Simulation summary

Sc7C5 [C2/m, #12], (10-2)-oriented surface, outermost layer C, subsurface C and Sc; DFT (r2SCAN); electron work function 3.53 eV
TbCu4Ag [F-43m, #216], (100)-oriented surface, outermost layer 2 Cu, subsurface Tb; DFT (r2SCAN); electron work function 4.23 eV